Relaxed structures from a DFT study of Au on In's site in InAl3As4 (P-43m)

They can include metastable forms and reference structures, such as a clean host or a free molecule. Learned potentials proposed many of the starting structures, and made any amorphous part.

A periodic cell (Al18As24AuIn5, charge -1, atomic moments summing to 0.6 μB), relaxed in r2SCAN:
48
Lattice="-5.7807 -5.7807 5.7807 -5.7807 5.7807 5.7807 -5.7807 0 -11.5614" pbc="T T T"
As -7.241 -1.467 -10.073
As -7.275 1.48 -7.3
Al -8.688 -2.905 -5.813
In -5.759 -0.007 -5.791
Al -8.655 2.875 -5.798
As -10.093 -4.341 -4.378
As -7.295 -1.511 -4.294
As -10.051 1.506 -4.278
Al -11.583 -2.938 -2.956
Al -5.785 -2.884 -2.892
Al -14.469 -0.011 -2.863
Al -8.671 0.005 -2.9
Al -11.588 2.9 -2.919
Al -2.848 0.039 -2.819
As -7.312 -4.28 -1.526
As -10.063 -1.534 -1.546
As -4.262 -1.512 -1.491
As -13.056 1.499 -1.51
As -7.279 1.506 -1.496
As -10.047 4.26 -1.521
As -15.8 -1.455 -1.413
Al -8.679 -2.885 -0.004
In -11.563 -0.021 -0.018
In -5.755 0.013 0.014
Al -8.658 2.906 0.011
As -10.043 -4.284 1.517
As -13.054 -1.525 1.5
As -7.29 -1.488 1.494
As -10.061 1.507 1.495
As -4.27 1.532 1.528
As -7.284 4.287 1.546
Al -14.475 -0.017 2.84
Al -11.547 -2.888 2.897
Al -5.821 -2.895 2.917
Al -8.667 0.016 2.898
Al -2.87 -0.03 2.86
Al -5.742 2.941 2.961
As -10.07 -1.48 4.284
As -4.284 -1.495 4.261
As -7.29 1.527 4.293
As -7.252 -4.249 4.354
Au -5.837 5.728 5.714
Al -8.671 -2.879 5.77
In -11.582 0.012 5.793
In -5.778 -0.003 5.779
Al -8.653 2.91 5.844
As -7.297 -1.489 7.283
As -10.081 1.507 7.309

A periodic cell (Al18As24AuIn5, charge +2), relaxed in HSE06:
48
Lattice="-5.7807 -5.7807 5.7807 -5.7807 5.7807 5.7807 -5.7807 0 -11.5614" pbc="T T T"
As -7.302 1.519 -7.262
Al -8.649 -2.904 -5.869
In -5.784 -0.014 -5.767
Al -8.642 2.938 -5.75
As -10.055 -4.384 -4.383
As -13.029 -1.508 -4.31
As -7.327 -1.533 -4.301
As -10.055 1.547 -4.3
Al -14.354 0.061 -2.984
Al -11.522 2.996 -2.966
Al -11.608 -2.957 -2.942
Al -2.927 -0.085 -2.888
Al -8.682 0.004 -2.919
Al -5.764 2.87 -2.872
As -10.046 -1.567 -1.573
As -13.013 1.558 -1.59
As -7.313 -4.283 -1.543
As -4.351 -1.513 -1.511
As -15.721 -1.329 -1.504
As -7.287 1.482 -1.503
As -10.049 4.285 -1.495
In -11.534 0.002 -0.07
Al -8.673 -2.913 -0.004
Al -8.669 2.867 -0.007
In -5.805 -0.001 0.05
As -10.035 -4.286 1.53
As -12.993 -1.505 1.491
As -1.618 -1.318 1.487
As -10.052 1.484 1.488
As -7.292 4.294 1.48
As -7.29 -1.567 1.559
As -4.337 1.558 1.577
Al -5.74 -2.963 2.931
Al -14.417 -0.088 2.876
Al -8.66 0.003 2.901
Al -11.584 2.867 2.854
Al -5.828 2.994 2.949
Al -2.987 0.066 2.969
As -10.016 -1.533 4.282
As -4.312 -1.514 4.29
As -7.292 1.546 4.288
As -7.302 -4.384 4.384
In -11.552 -0.011 5.746
Al -8.698 2.943 5.741
In -5.778 0.039 5.77
Au -5.777 5.6 5.761
Al -8.7 -2.899 5.858
As -10.041 1.518 7.253

A periodic cell (Al18As24AuIn5, charge +1, net moment 1 μB), relaxed in HSE06:
48
Lattice="-5.7807 -5.7807 5.7807 -5.7807 5.7807 5.7807 -5.7807 0 -11.5614" pbc="T T T"
As -7.322 1.538 -7.25
Al -8.686 -2.948 -5.829
In -5.808 -0.008 -5.774
Al -8.678 2.982 -5.767
As -10.079 -4.415 -4.319
As -13.024 -1.526 -4.313
As -7.334 -1.542 -4.299
As -10.061 1.559 -4.297
Al -14.351 0.054 -2.988
Al -11.59 -2.957 -2.922
Al -2.923 -0.056 -2.915
Al -8.686 0.01 -2.92
Al -5.764 2.878 -2.877
Al -11.542 2.994 -2.939
As -10.047 -1.551 -1.558
As -13.019 1.546 -1.566
As -7.287 -4.282 -1.515
As -4.322 -1.5 -1.514
As -15.756 -1.317 -1.55
As -7.289 1.487 -1.507
As -10.052 4.285 -1.483
Al -8.669 -2.903 -0.001
In -11.534 -0.001 -0.047
In -5.8 -0.004 0.037
Al -8.669 2.872 -0.002
As -10.055 -4.284 1.509
As -13.015 -1.494 1.506
As -1.58 -1.305 1.541
As -10.049 1.488 1.504
As -7.286 4.29 1.476
As -7.286 -1.551 1.553
As -4.325 1.546 1.557
Al -5.752 -2.962 2.92
Al -14.417 -0.056 2.909
Al -8.653 0.009 2.913
Al -11.579 2.877 2.869
Al -5.799 2.993 2.929
Al -2.988 0.061 2.981
As -7.273 -4.417 4.325
As -10.008 -1.541 4.29
As -4.313 -1.53 4.303
As -7.279 1.56 4.29
Al -8.658 -2.943 5.824
In -11.527 -0.004 5.763
In -5.778 0.034 5.775
Al -8.657 2.983 5.764
Au -5.773 5.604 5.772
As -10.017 1.537 7.25

A periodic cell (Al18As24AuIn5), relaxed in HSE06:
48
Lattice="-5.7807 -5.7807 5.7807 -5.7807 5.7807 5.7807 -5.7807 0 -11.5614" pbc="T T T"
As -7.347 1.548 -7.262
Al -8.711 -2.994 -5.784
In -5.842 -0.009 -5.798
Al -8.705 3.009 -5.783
As -10.039 -4.473 -4.251
As -13.024 -1.559 -4.317
As -7.338 -1.547 -4.299
As -10.069 1.564 -4.3
Al -14.355 0.031 -2.973
Al -2.957 -0.032 -2.967
Al -11.555 -2.987 -2.928
Al -5.795 -2.896 -2.9
Al -8.692 0.011 -2.926
Al -11.558 3 -2.936
As -10.054 -1.542 -1.553
As -13.022 1.54 -1.554
As -7.247 -4.277 -1.472
As -4.309 -1.491 -1.521
As -7.293 1.489 -1.516
As -10.052 4.282 -1.479
Al -8.67 -2.892 -0.001
In -11.536 -0.002 -0.037
In -5.8 -0.003 0.028
Al -8.669 2.873 -0.001
As -10.095 -4.279 1.466
As -13.029 -1.489 1.514
As -7.282 -1.542 1.547
As -1.534 -1.288 1.531
As -10.047 1.49 1.512
As -4.32 1.541 1.546
As -7.285 4.287 1.472
Al -5.786 -2.991 2.922
Al -11.547 -2.896 2.894
Al -8.647 0.011 2.918
Al -5.782 3 2.927
Al -14.383 -0.032 2.961
Al -2.984 0.036 2.967
As -7.308 -4.474 4.251
As -4.313 -1.562 4.307
As -10.001 -1.547 4.291
As -7.27 1.564 4.294
Al -8.631 -2.991 5.778
In -11.495 -0.006 5.786
In -5.778 0.014 5.775
Al -8.633 3.008 5.778
As -9.992 1.547 7.258
As -10.023 -1.293 10.024
Au -11.558 -0.002 11.557

A periodic cell (Al18As24AuIn5, charge -1, net moment 1 μB), relaxed in HSE06:
48
Lattice="-5.7807 -5.7807 5.7807 -5.7807 5.7807 5.7807 -5.7807 0 -11.5614" pbc="T T T"
As -7.321 1.523 -7.281
Al -8.716 -2.964 -5.763
In -5.814 -0.005 -5.803
Al -8.707 2.96 -5.809
As -10.071 -4.395 -4.276
As -7.314 -1.523 -4.293
As -10.068 1.54 -4.29
Al -11.546 -2.957 -2.928
Al -5.794 -2.885 -2.888
Al -14.421 -0.01 -2.916
Al -8.688 0.009 -2.912
Al -2.91 0.006 -2.917
Al -11.589 2.954 -2.927
As -7.267 -4.277 -1.479
As -10.065 -1.518 -1.529
As -4.281 -1.502 -1.515
As -13.054 1.518 -1.526
As -7.289 1.501 -1.514
As -10.055 4.273 -1.501
Al -8.673 -2.88 0
In -11.561 -0.001 -0.015
In -5.782 -0.003 0.009
Al -8.672 2.887 0
As -10.08 -4.279 1.478
As -13.064 -1.498 1.51
As -7.277 -1.519 1.527
As -1.499 -1.378 1.498
As -10.058 1.502 1.513
As -4.294 1.517 1.521
As -7.289 4.276 1.497
Al -5.8 -2.962 2.928
Al -11.555 -2.885 2.883
Al -14.436 0.007 2.913
Al -8.657 0.009 2.907
Al -2.925 -0.007 2.911
Al -5.756 2.953 2.92
As -7.283 -4.397 4.281
As -10.032 -1.523 4.287
As -4.296 -1.539 4.292
As -7.277 1.54 4.285
Al -8.633 -2.96 5.761
In -11.529 -0.003 5.796
In -5.781 -0.002 5.777
Al -8.636 2.959 5.805
As -7.267 -1.536 7.265
As -10.023 1.524 7.279
As -10.062 -1.387 10.055
Au -11.557 -0.001 11.554

A periodic cell (Al18As24AuIn5, charge -2), relaxed in HSE06:
48
Lattice="-5.7807 -5.7807 5.7807 -5.7807 5.7807 5.7807 -5.7807 0 -11.5614" pbc="T T T"
Al -8.627 -0.041 -8.706
As -10.042 -1.501 -7.282
As -7.278 1.506 -7.299
In -11.55 -0.007 -5.778
In -5.766 0.013 -5.801
Al -8.695 2.916 -5.832
Al -8.705 -2.913 -5.737
As -10.095 -4.302 -4.307
As -13.059 -1.498 -4.27
As -7.271 -1.484 -4.279
As -10.052 1.528 -4.273
As -13.001 4.329 -4.319
Al -11.526 -2.911 -2.921
Al -5.773 -2.862 -2.872
Al -8.67 0.019 -2.893
Al -2.839 0.057 -2.852
Al -11.613 2.914 -2.913
Al -14.478 -0.039 -2.848
As -7.275 -4.264 -1.488
As -15.876 -1.462 -1.459
As -10.06 -1.482 -1.496
As -4.234 -1.502 -1.501
As -13.078 1.506 -1.487
As -7.274 1.523 -1.502
As -10.048 4.274 -1.524
Al -8.663 -2.861 0.008
Au -17.316 0.012 0.001
In -11.575 0.01 0.014
In -5.747 0.008 -0.006
Al -8.663 2.918 0.006
As -10.048 -4.265 1.504
As -13.09 -1.498 1.511
As -7.263 -1.482 1.507
As -10.05 1.523 1.515
As -4.248 1.507 1.498
As -7.275 4.275 1.532
Al -11.555 -2.862 2.882
Al -5.801 -2.913 2.934
Al -8.655 0.018 2.904
Al -14.482 0.059 2.865
Al -5.716 2.912 2.921
As -7.226 -4.306 4.323
As -10.051 -1.489 4.288
As -7.274 1.528 4.285
Al -8.618 -2.913 5.749
In -11.552 0.012 5.808
Al -8.627 2.92 5.846
As -10.046 1.509 7.309

A periodic cell (Al18As24AuIn5, charge +4), relaxed in HSE06:
48
Lattice="-5.7807 -5.7807 5.7807 -5.7807 5.7807 5.7807 -5.7807 0 -11.5614" pbc="T T T"
As -7.308 1.534 -7.256
Al -8.636 -2.87 -5.87
In -5.791 -0.009 -5.762
Al -8.656 2.904 -5.69
As -10.034 -4.349 -4.32
As -13.071 -1.484 -4.266
As -7.316 -1.53 -4.288
As -10.041 1.487 -4.276
Al -11.628 -2.901 -2.896
Al -2.948 -0.092 -2.928
Al -8.658 -0.028 -2.887
Al -14.415 0.087 -2.924
Al -11.451 2.939 -2.926
Al -5.767 2.853 -2.874
As -13.018 1.566 -1.567
As -7.302 -4.276 -1.54
As -10.027 -1.569 -1.549
As -4.347 -1.498 -1.51
As -15.841 -1.423 -1.456
As -7.29 1.495 -1.505
As -10.047 4.297 -1.478
In -11.523 -0.011 -0.07
Al -8.667 -2.931 -0.005
In -5.814 -0.007 0.043
Al -8.669 2.869 -0.014
As -10.043 -4.275 1.519
As -7.298 -1.565 1.529
As -12.99 -1.493 1.49
As -1.522 -1.433 1.457
As -10.041 1.5 1.493
As -7.298 4.303 1.458
As -4.329 1.568 1.563
Al -5.725 -2.908 2.882
Al -14.392 -0.099 2.91
Al -8.68 -0.039 2.867
Al -2.93 0.084 2.914
Al -11.582 2.855 2.852
Al -5.904 2.943 2.91
As -7.316 -4.351 4.318
As -10.026 -1.54 4.264
As -4.275 -1.498 4.252
As -7.308 1.485 4.262
In -11.541 -0.013 5.737
Al -8.687 2.902 5.679
Au -5.784 -5.737 5.783
In -5.779 0.014 5.77
Al -8.706 -2.869 5.863
As -10.041 1.53 7.247

A periodic cell (Al18As24AuIn5, charge +3, net moment 1 μB), relaxed in HSE06:
48
Lattice="-5.7807 -5.7807 5.7807 -5.7807 5.7807 5.7807 -5.7807 0 -11.5614" pbc="T T T"
As -7.303 1.529 -7.256
Al -8.642 -2.887 -5.871
In -5.786 -0.014 -5.762
Al -8.649 2.917 -5.713
As -10.048 -4.352 -4.339
As -13.053 -1.495 -4.285
As -7.322 -1.534 -4.295
As -10.047 1.508 -4.289
Al -11.619 -2.921 -2.913
Al -2.937 -0.091 -2.909
Al -8.667 -0.012 -2.902
Al -5.769 2.862 -2.873
Al -11.479 2.955 -2.942
As -10.037 -1.563 -1.558
As -13.018 1.557 -1.579
As -7.309 -4.279 -1.543
As -4.349 -1.506 -1.51
As -15.787 -1.392 -1.484
As -7.288 1.487 -1.502
As -10.048 4.29 -1.487
In -11.527 -0.001 -0.066
Al -8.671 -2.921 -0.006
In -5.81 -0.002 0.044
Al -8.67 2.865 -0.009
As -10.038 -4.28 1.526
As -7.297 -1.561 1.543
As -12.992 -1.499 1.491
As -1.562 -1.39 1.477
As -10.049 1.49 1.49
As -7.293 4.296 1.47
As -4.329 1.557 1.565
Al -5.731 -2.926 2.9
Al -14.405 -0.094 2.892
Al -8.674 -0.016 2.885
Al -2.951 0.077 2.939
Al -11.58 2.862 2.853
Al -5.869 2.955 2.924
As -7.31 -4.353 4.339
As -10.024 -1.537 4.273
As -4.289 -1.504 4.269
As -7.299 1.509 4.276
In -11.549 -0.012 5.741
Al -8.691 2.918 5.702
In -5.779 0.024 5.77
Au -5.781 5.743 5.773
Al -8.704 -2.882 5.859
As -10.042 1.528 7.248
Al -8.611 0.075 8.609

A periodic cell (Al18As24AuIn5, net moment 2 μB), relaxed in HSE06:
48
Lattice="-5.7807 -5.7807 5.7807 -5.7807 5.7807 5.7807 -5.7807 0 -11.5614" pbc="T T T"
As -7.29 1.512 -7.276
Al -8.677 -2.911 -5.817
In -5.775 -0.004 -5.784
Al -8.67 2.932 -5.795
As -10.092 -4.339 -4.356
As -13.048 -1.501 -4.292
As -7.306 -1.515 -4.294
As -10.056 1.539 -4.292
Al -11.578 -2.93 -2.931
Al -5.793 -2.894 -2.904
Al -14.413 0.021 -2.925
Al -8.68 0.011 -2.91
Al -2.882 -0.017 -2.863
Al -11.568 2.957 -2.94
As -7.301 -4.282 -1.524
As -10.052 -1.533 -1.54
As -4.297 -1.51 -1.507
As -15.782 -1.409 -1.511
As -13.04 1.531 -1.543
As -7.283 1.496 -1.503
As -10.048 4.278 -1.511
Al -8.67 -2.895 -0.001
In -11.554 -0.002 -0.034
In -5.782 -0.004 0.024
Al -8.668 2.888 -0.001
As -10.042 -4.284 1.518
As -13.04 -1.505 1.499
As -7.283 -1.532 1.535
As -1.549 -1.396 1.501
As -10.056 1.496 1.498
As -4.303 1.529 1.537
As -7.289 4.284 1.505
Al -11.549 -2.893 2.896
Al -5.766 -2.934 2.928
Al -14.458 -0.019 2.859
Al -8.659 0.011 2.903
Al -2.926 0.024 2.918
Al -5.773 2.957 2.932
As -10.036 -1.514 4.286
As -4.29 -1.504 4.284
As -7.284 1.54 4.286
As -7.257 -4.338 4.36
Al -8.668 -2.906 5.813
In -11.561 -0.001 5.774
In -5.778 0.017 5.776
Al -8.666 2.934 5.792
Au -5.773 5.632 5.766
As -10.05 1.514 7.274

A periodic cell (Al18As24AuIn5, charge +2, net moment 2 μB), relaxed in HSE06:
48
Lattice="-5.7807 -5.7807 5.7807 -5.7807 5.7807 5.7807 -5.7807 0 -11.5614" pbc="T T T"
As -7.321 1.545 -7.249
Al -8.669 -2.922 -5.836
In -5.809 -0.009 -5.769
Al -8.68 2.952 -5.723
As -10.054 -4.379 -4.272
As -13.054 -1.512 -4.285
As -7.325 -1.544 -4.29
As -10.05 1.514 -4.288
Al -11.603 -2.919 -2.896
Al -2.942 -0.065 -2.938
Al -8.67 -0.007 -2.904
Al -11.488 2.95 -2.92
Al -5.771 2.87 -2.877
As -13.022 1.547 -1.558
As -7.279 -4.278 -1.51
As -10.04 -1.549 -1.545
As -4.326 -1.496 -1.514
As -15.826 -1.384 -1.51
As -7.29 1.488 -1.506
As -10.049 4.29 -1.475
Al -8.669 -2.913 -0.002
In -11.526 -0.002 -0.042
In -5.808 -0.004 0.032
Al -8.668 2.868 -0.003
As -10.063 -4.279 1.503
As -13.011 -1.491 1.504
As -7.294 -1.549 1.538
As -1.52 -1.383 1.51
As -10.046 1.492 1.503
As -7.287 4.295 1.467
As -4.32 1.547 1.551
Al -5.74 -2.926 2.892
Al -14.396 -0.065 2.93
Al -8.668 -0.009 2.896
Al -2.946 0.075 2.943
Al -11.573 2.869 2.868
Al -5.851 2.951 2.91
As -7.298 -4.381 4.279
As -10.015 -1.546 4.279
As -4.284 -1.519 4.277
As -7.289 1.515 4.28
Al -8.657 2.951 5.716
Au -5.779 -5.764 5.78
Al -8.672 -2.918 5.831
In -11.524 -0.007 5.756
In -5.777 0.017 5.775
As -10.018 1.544 7.248
Al -8.613 0.071 8.613

A periodic cell (Al18As24AuIn5, charge +2), relaxed in DD-RSH-CAM:
48
Lattice="-5.7807 -5.7807 5.7807 -5.7807 5.7807 5.7807 -5.7807 0 -11.5614" pbc="T T T"
As -7.304 1.521 -7.261
Al -8.65 -2.905 -5.868
In -5.784 -0.014 -5.767
Al -8.644 2.941 -5.752
As -10.046 -4.38 -4.377
As -13.028 -1.509 -4.309
As -7.329 -1.533 -4.301
As -10.054 1.549 -4.3
Al -14.355 0.059 -2.984
Al -11.524 2.999 -2.968
Al -11.607 -2.96 -2.944
Al -2.927 -0.087 -2.889
Al -8.684 0.004 -2.919
Al -5.764 2.87 -2.871
As -10.045 -1.57 -1.575
As -13.014 1.56 -1.592
As -7.314 -4.282 -1.544
As -4.351 -1.515 -1.513
As -15.718 -1.331 -1.507
As -7.288 1.481 -1.502
As -10.049 4.283 -1.495
In -11.536 0.002 -0.072
Al -8.672 -2.912 -0.004
Al -8.669 2.867 -0.007
In -5.803 -0.001 0.052
As -10.034 -4.284 1.531
As -12.992 -1.507 1.492
As -1.622 -1.322 1.491
As -10.051 1.483 1.488
As -7.292 4.293 1.479
As -7.291 -1.569 1.561
As -4.336 1.561 1.579
Al -5.741 -2.965 2.932
Al -14.417 -0.09 2.876
Al -8.659 0.003 2.903
Al -11.584 2.866 2.852
Al -2.986 0.064 2.969
Al -5.826 2.998 2.952
As -10.014 -1.534 4.281
As -4.312 -1.515 4.29
As -7.293 1.548 4.288
As -7.309 -4.382 4.377
In -11.552 -0.011 5.746
Al -8.697 2.945 5.742
In -5.778 0.04 5.77
Au -5.778 5.604 5.763
Al -8.698 -2.901 5.857
As -10.04 1.52 7.252

A periodic cell (Al18As24AuIn5, charge +1, net moment 1 μB), relaxed in DD-RSH-CAM:
48
Lattice="-5.7807 -5.7807 5.7807 -5.7807 5.7807 5.7807 -5.7807 0 -11.5614" pbc="T T T"
As -7.323 1.539 -7.25
Al -8.686 -2.948 -5.829
In -5.808 -0.009 -5.774
Al -8.68 2.985 -5.768
As -10.074 -4.41 -4.316
As -13.024 -1.527 -4.313
As -7.336 -1.543 -4.298
As -10.06 1.561 -4.297
Al -14.351 0.054 -2.989
Al -11.59 -2.958 -2.923
Al -2.922 -0.057 -2.915
Al -8.686 0.01 -2.921
Al -5.765 2.878 -2.876
Al -11.542 2.995 -2.94
As -10.046 -1.553 -1.56
As -15.753 -1.318 -1.553
As -13.019 1.548 -1.567
As -7.288 -4.282 -1.516
As -4.322 -1.502 -1.516
As -7.289 1.486 -1.507
As -10.051 4.283 -1.483
Al -8.669 -2.903 -0.001
In -11.535 -0.001 -0.049
In -5.799 -0.004 0.038
Al -8.669 2.871 -0.002
As -10.054 -4.283 1.51
As -13.015 -1.495 1.508
As -1.584 -1.309 1.545
As -10.049 1.487 1.505
As -7.287 4.289 1.476
As -7.287 -1.552 1.555
As -4.324 1.547 1.559
Al -5.752 -2.963 2.92
Al -14.418 -0.057 2.909
Al -8.652 0.009 2.915
Al -11.579 2.877 2.869
Al -5.799 2.995 2.93
Al -2.988 0.06 2.982
As -7.277 -4.412 4.32
As -10.005 -1.543 4.289
As -4.313 -1.53 4.303
As -7.28 1.562 4.29
Al -8.657 -2.944 5.824
In -11.527 -0.005 5.763
In -5.778 0.035 5.775
Al -8.656 2.984 5.765
Au -5.774 5.605 5.773
As -10.016 1.538 7.249

A periodic cell (Al18As24AuIn5), relaxed in DD-RSH-CAM:
48
Lattice="-5.7807 -5.7807 5.7807 -5.7807 5.7807 5.7807 -5.7807 0 -11.5614" pbc="T T T"
As -7.352 1.544 -7.26
Al -8.701 -2.989 -5.789
In -5.844 -0.008 -5.799
Al -8.694 3.009 -5.775
As -10.037 -4.456 -4.252
As -13.022 -1.559 -4.317
As -7.334 -1.544 -4.296
As -10.069 1.565 -4.301
Al -14.359 0.021 -2.971
Al -2.955 -0.027 -2.965
Al -11.559 -2.984 -2.92
Al -8.69 0.014 -2.925
Al -5.765 2.881 -2.889
Al -11.551 2.998 -2.924
As -10.05 -1.539 -1.554
As -13.021 1.534 -1.558
As -7.247 -4.281 -1.467
As -4.314 -1.487 -1.528
As -7.29 1.487 -1.513
As -10.045 4.288 -1.473
Al -8.671 -2.893 -0.002
In -11.535 -0.003 -0.039
In -5.8 -0.005 0.03
Al -8.669 2.868 -0.002
As -10.094 -4.282 1.463
As -13.024 -1.482 1.521
As -7.288 -1.538 1.547
As -1.532 -1.306 1.53
As -10.05 1.488 1.511
As -7.293 4.293 1.465
As -4.321 1.534 1.551
Al -5.781 -2.986 2.914
Al -8.649 0.014 2.92
Al -11.578 2.88 2.883
Al -5.79 2.999 2.916
Al -14.385 -0.026 2.96
Al -2.98 0.026 2.965
As -7.308 -4.457 4.25
As -4.314 -1.563 4.308
As -10.004 -1.547 4.287
As -7.27 1.566 4.295
Al -8.64 -2.987 5.783
In -11.493 -0.007 5.787
In -5.777 0.016 5.775
Al -8.643 3.008 5.771
As -9.987 1.543 7.256
As -10.025 -1.312 10.025
Au -11.559 0 11.556

A periodic cell (Al18As24AuIn5, charge -1, net moment 1 μB), relaxed in DD-RSH-CAM:
48
Lattice="-5.7807 -5.7807 5.7807 -5.7807 5.7807 5.7807 -5.7807 0 -11.5614" pbc="T T T"
As -7.324 1.52 -7.281
Al -8.709 -2.959 -5.763
In -5.818 -0.005 -5.803
Al -8.702 2.958 -5.804
As -10.068 -4.384 -4.274
As -7.311 -1.521 -4.287
As -10.07 1.54 -4.292
Al -11.548 -2.953 -2.92
Al -5.791 -2.89 -2.889
Al -14.42 -0.017 -2.917
Al -8.687 0.012 -2.912
Al -2.91 0.008 -2.918
Al -11.584 2.952 -2.921
As -7.266 -4.279 -1.479
As -10.058 -1.516 -1.528
As -4.286 -1.497 -1.519
As -13.057 1.517 -1.53
As -7.288 1.496 -1.508
As -10.053 4.277 -1.497
Al -8.673 -2.884 0
In -11.563 -0.001 -0.021
In -5.78 -0.003 0.014
Al -8.672 2.886 0
As -10.082 -4.28 1.477
As -13.059 -1.493 1.512
As -7.285 -1.514 1.525
As -1.501 -1.389 1.499
As -10.058 1.496 1.506
As -4.291 1.515 1.525
As -7.289 4.281 1.492
Al -5.799 -2.956 2.918
Al -11.558 -2.889 2.885
Al -14.436 0.008 2.914
Al -8.659 0.012 2.91
Al -2.925 -0.014 2.913
Al -5.761 2.951 2.916
As -7.283 -4.385 4.276
As -10.033 -1.525 4.282
As -4.297 -1.544 4.293
As -7.276 1.541 4.29
Au -5.777 -5.775 5.775
Al -8.638 -2.958 5.762
In -11.525 -0.003 5.793
In -5.78 -0.003 5.776
Al -8.644 2.96 5.8
As -7.264 -1.538 7.262
As -10.02 1.52 7.279
As -10.062 -1.396 10.056

A periodic cell (Al18As24AuIn5, charge -2), relaxed in DD-RSH-CAM:
48
Lattice="-5.7807 -5.7807 5.7807 -5.7807 5.7807 5.7807 -5.7807 0 -11.5614" pbc="T T T"
Al -8.624 -0.039 -8.703
As -10.04 -1.503 -7.286
As -7.28 1.512 -7.294
As -10.096 4.312 -7.243
Au -11.53 -5.762 -5.773
In -11.549 -0.014 -5.778
In -5.771 0.015 -5.796
Al -8.695 2.917 -5.824
Al -8.701 -2.909 -5.741
As -10.089 -4.294 -4.302
As -13.062 -1.499 -4.269
As -7.272 -1.485 -4.273
As -10.056 1.521 -4.275
As -13.003 4.323 -4.318
Al -11.529 -2.907 -2.917
Al -5.772 -2.866 -2.873
Al -8.67 0.019 -2.892
Al -2.841 0.054 -2.853
Al -11.605 2.915 -2.909
Al -14.48 -0.039 -2.849
As -7.277 -4.267 -1.49
As -10.055 -1.485 -1.495
As -4.242 -1.499 -1.5
As -13.078 1.51 -1.492
As -7.272 1.517 -1.497
As -10.047 4.279 -1.512
Al -8.661 -2.863 0.008
In -11.575 0.012 0.006
In -5.745 0.01 0.001
Al -8.662 2.913 0.007
As -10.048 -4.267 1.503
As -13.079 -1.495 1.509
As -7.267 -1.48 1.507
As -10.055 1.518 1.51
As -4.247 1.508 1.503
As -7.276 4.283 1.522
Al -11.556 -2.868 2.884
Al -5.801 -2.91 2.929
Al -8.656 0.02 2.903
Al -14.482 0.053 2.865
Al -5.724 2.911 2.916
As -7.228 -4.303 4.321
As -10.05 -1.49 4.282
As -7.27 1.52 4.288
Al -8.622 -2.912 5.749
In -11.547 0.015 5.804
Al -8.629 2.918 5.838
As -10.045 1.512 7.307

A periodic cell (Al18As24AuIn5, charge +4), relaxed in DD-RSH-CAM:
48
Lattice="-5.7807 -5.7807 5.7807 -5.7807 5.7807 5.7807 -5.7807 0 -11.5614" pbc="T T T"
As -7.312 1.537 -7.256
Al -8.64 -2.871 -5.87
In -5.792 -0.007 -5.762
Al -8.659 2.907 -5.691
As -10.027 -4.343 -4.313
As -13.073 -1.484 -4.263
As -7.318 -1.532 -4.289
As -10.039 1.487 -4.275
Al -11.627 -2.904 -2.899
Al -2.946 -0.092 -2.926
Al -8.659 -0.031 -2.887
Al -14.417 0.085 -2.922
Al -11.45 2.942 -2.928
Al -5.767 2.854 -2.874
As -10.026 -1.572 -1.55
As -13.019 1.571 -1.571
As -7.304 -4.275 -1.543
As -4.347 -1.499 -1.512
As -15.836 -1.43 -1.464
As -7.291 1.495 -1.506
As -10.046 4.297 -1.478
In -11.525 -0.01 -0.072
Al -8.667 -2.932 -0.005
In -5.812 -0.007 0.046
Al -8.669 2.87 -0.015
As -10.041 -4.275 1.521
As -7.298 -1.568 1.53
As -12.989 -1.494 1.491
As -1.527 -1.44 1.464
As -10.038 1.502 1.495
As -7.3 4.303 1.458
As -4.328 1.573 1.567
Al -5.725 -2.911 2.884
Al -14.393 -0.099 2.908
Al -8.68 -0.042 2.868
Al -2.929 0.082 2.913
Al -11.583 2.855 2.851
Al -5.905 2.946 2.913
As -4.274 -1.498 4.25
As -7.322 -4.345 4.311
As -10.024 -1.543 4.265
As -7.31 1.485 4.261
In -11.54 -0.012 5.737
Al -8.685 2.905 5.679
Au -5.784 -5.736 5.783
In -5.779 0.013 5.77
Al -8.703 -2.871 5.862
As -10.039 1.533 7.247

A periodic cell (Al18As24AuIn5, charge +3, net moment 1 μB), relaxed in DD-RSH-CAM:
48
Lattice="-5.7807 -5.7807 5.7807 -5.7807 5.7807 5.7807 -5.7807 0 -11.5614" pbc="T T T"
As -7.307 1.531 -7.256
Al -8.645 -2.89 -5.871
In -5.787 -0.013 -5.762
Al -8.652 2.921 -5.715
As -10.041 -4.347 -4.33
As -13.054 -1.495 -4.285
As -7.325 -1.536 -4.295
As -10.045 1.509 -4.289
Al -11.619 -2.923 -2.914
Al -2.936 -0.092 -2.908
Al -8.668 -0.014 -2.902
Al -5.769 2.862 -2.872
Al -11.479 2.957 -2.943
As -10.036 -1.565 -1.559
As -13.019 1.561 -1.582
As -7.31 -4.278 -1.545
As -4.349 -1.508 -1.512
As -15.784 -1.396 -1.491
As -7.288 1.487 -1.502
As -10.047 4.289 -1.486
In -11.529 -0.001 -0.068
Al -8.671 -2.921 -0.006
In -5.808 -0.002 0.046
Al -8.669 2.866 -0.009
As -10.037 -4.279 1.528
As -7.297 -1.563 1.544
As -12.991 -1.5 1.492
As -1.566 -1.396 1.484
As -10.048 1.49 1.491
As -7.295 4.296 1.469
As -4.327 1.561 1.569
Al -5.731 -2.928 2.901
Al -14.407 -0.095 2.892
Al -8.673 -0.018 2.886
Al -2.95 0.075 2.939
Al -11.581 2.862 2.852
Al -5.869 2.958 2.925
As -7.315 -4.348 4.33
As -10.021 -1.539 4.273
As -4.289 -1.504 4.268
As -7.3 1.51 4.275
In -11.548 -0.012 5.741
Al -8.688 2.922 5.703
In -5.779 0.024 5.77
Au -5.781 5.747 5.774
Al -8.701 -2.885 5.858
As -10.039 1.53 7.248
Al -8.612 0.073 8.609
